crystal & symmetry & system & method & remark & result \\
\hline
zinc-blende indium monophosphide & - & (P(In)–S(P)) defect complex, charge +1, C3v symmetry, local vibrational mode: the 2nd highest of 6 found about its light atoms & PBEsol at r2SCAN's lattice & further local modes may be missing & vibrational wavenumber in the harmonic approximation using a cell with 64 sites and a single k point 357 cm-1 \\
the reaction Ni(CH2CHCH2)2* → Ni(CH2CHCH2)(CH2CHCH)* + H* on Ni-terminated δ-Ni2Si(100) (axes b < a < c) precovered with 2.9 N(CH3)2 per nm² & - & 1.05 nm² cell & optB88-vdW//rev-vdW-DF2 & the same calculation in rev-vdW-DF2 missed its lab check on clean surfaces' barriers; the layer rearranges into a higher form than its reference, and a lower one may exist; an adsorbed state may be short-lived & transition-state energy relative to the adsorbed reactant 0.91 eV \\
loss of H⁺ and H2O from [Ce(H3SiO4)2(H2O)6]⁺ to give [Ce(H3SiO4)2(OH)(H2O)4] in water & - & ligand, in any protonation state: silicate & r2SCAN-D4/SMD//B3LYP-D4 with no outer waters and a literature proton hydration energy & the same calculation in ωB97M-V/SMD missed its lab check; the method's mean absolute error on like measurements is 4.0 log units; Ce's f orbital was held fixed, which can move it by several kJ/mol & acid ionization constant (pK_a) at 25 °C 10.2 \\
orthorhombic antimony(III) sulfide & - & C(S), Wyckoff position 4c, coordinated by 3 Sb at an average distance of 2.72 Å & r2SCAN+rVV10 & - & Bader charge on C for defect charge state q = +6 -1.02 e; Bader charge on C for defect charge state q = +2 -0.77 e; Bader charge on C for defect charge state q = -2 -1.44 e \\
aqueous Si-N acid hydrolysis of SiF3-N(SiH3)2 (SiN cluster model) with H3O⁺ & - & 4 additional explicit water molecules, 1 M etchant, associative mechanism & r2SCAN-D4/SMD//B3LYP-D4 & this method missed its lab check; probably too high, as the hydronium must stay beside the bond; ωB97M-V's Si-N barriers are far below those from measured etch rates & effective activation Gibbs energy at 25 °C (maximum rise above the lowest preceding minimum, reactants included) 45.2 kJ mol⁻¹; base-10 logarithm of the per-bond Eyring rate in s⁻¹ at 25 °C and an etchant concentration of 1 mol L⁻¹ 4.9 \\
Hf(NMe2)4 adsorbed on β-Si3N4(10-10) with 4.5 NH2 and 4.5 NH per nm² & - & molecular adsorbate, areal density 0.76 nm⁻² & ωB97M-V//r2SCAN+rVV10 & not checked against measurements & adsorption energy (negative if bound) -1.37 eV \\
bare β-Ga2O3(010) & - & surface Ga atom (bonded to 5 O; 1.8 Å below the adsorbate-free surface's top heavy atom) beside reacted SiH2I2 (split into SiH2 (on O) and 2 × I (on Ga)), coverage 0.73 per nm² & HSE06 ΔSCF on r2SCAN+rVV10 geometries & its lab check passed, but had no case like this; the surface is metastable, as it has a lower form; its calibration, in a metal, may not carry over; other products may be lower & EB(Ga 2p3/2) (adsorbate-free surface E_vac = 0, calibrated to one experimental line) 1123.97 eV \\
bulk SnF4 crystal & I4/mmm & etch reaction SnF4(s) + 3 CH3COOH(g) → SnF(CH3COO)3(g) + 3 HF(g) & HSE06-D3(BJ)//r2SCAN+rVV10 & only r2SCAN+rVV10 has a lab check's verdict & energy of the overall reaction per atom removed 1.12 eV \\